Computed values

Within r²SCAN+rVV10, LaEuTe4 (P4mm) is found to have a magnetisation of 0.41 T and a spin polarisation at Fermi level of 79 %.
Ca6P2NS (P21/c) was studied in DFT (r2SCAN), where its magnetisation equals 0.049 T and its spin polarisation at Fermi level equals 99 %.
La2AgMnSe5 (Cmcm) was studied in DFT (r2SCAN), where its magnetisation equals 0.22 T and its spin polarisation at Fermi level equals 56 %.
Within r²SCAN+U, CsV2WO8 (P-3m1) is found to have a magnetisation of 0.053 T and a spin polarisation at Fermi level of 100 %.
Within DFT (r2SCAN), Fe2RhPd5 (Pbam) is found to have a magnetisation of 0.98 T and a spin polarisation at Fermi level of -43 %.
Within DFT (r2SCAN), HgCrNpO6 (C2/c) is found to have a magnetisation of 0.28 T.
LaFe2Si (R3m) was studied in DFT (r2SCAN), where its magnetisation equals 0.57 T and its spin polarisation at Fermi level equals -54 %.
Sr4InP (P4/mmm) was studied in DFT (r2SCAN), where its magnetisation equals 0.001 T and its spin polarisation at Fermi level equals 74 %.
Na4VSe4 (P42/nmc) was studied in r²SCAN+rVV10, where its magnetisation equals 0.052 T and its spin polarisation at Fermi level equals 100 %.
VRu2Ir (Imm2) was studied in DFT (r2SCAN), where its magnetisation equals 0.051 T and its spin polarisation at Fermi level equals 6 %.
AcScPuO6 (P-31c) was studied in DFT (r2SCAN), where its magnetisation equals 0.17 T.
Sr8Ca2Ag (Immm) was studied in DFT (r2SCAN), where its magnetisation equals 0.021 T and its spin polarisation at Fermi level equals 14 %.
Within r²SCAN+U, Ce5V2O12 (P1) is found to have a magnetisation of 0.26 T and a spin polarisation at Fermi level of 100 %.
Within DFT (r2SCAN), Y3Co2Al7 (R-3m) is found to have a magnetisation of 0.13 T and a spin polarisation at Fermi level of -24 %.
Within r²SCAN+U, NaNpSnBr6 (P-31c) is found to have a magnetisation of 0.15 T.
Ru2MnGe (P4/mmm) was studied in DFT (r2SCAN), where its magnetisation equals 0.68 T and its spin polarisation at Fermi level equals 48 %.
Within DFT (r2SCAN), YNi6Ga6 (Immm) is found to have a magnetisation of 0.026 T and a spin polarisation at Fermi level of 14 %.
Within DFT (r2SCAN), UMnAl2 (Cmcm) is found to have a magnetisation of 0.20 T and a spin polarisation at Fermi level of 76 %.
YPd6O8 (Fm-3m) was studied in DFT (r2SCAN), where its magnetisation equals 0.039 T and its spin polarisation at Fermi level equals -42 %.
CsNiRhF6 (P312) was studied in r²SCAN+U, where its magnetisation equals 0.14 T.
ScTaCoRu (P4mm) was studied in DFT (r2SCAN), where its magnetisation equals 0.20 T and its spin polarisation at Fermi level equals 73 %.
Fr2NaNiF6 (I4/mmm) was studied in r²SCAN+U, where its magnetisation equals 0.068 T.
Within DFT (r2SCAN), Y2GaAl2 (C2/m) is found to have a magnetisation of 0.063 T and a spin polarisation at Fermi level of -17 %.
SrCa7Mn6Ti2O20 (P1) was studied in r²SCAN+U, where its magnetisation equals 0.40 T and its spin polarisation at Fermi level equals 100 %.